Computed values

compound  symmetry  functional  result
RhCuTe4  #10  DFT-PBEsol  DOS within ~0.2 eV of EF 0.444 states/eV per atom
InLaPt4  #216  HSE03  theoretical Eg 0.00 eV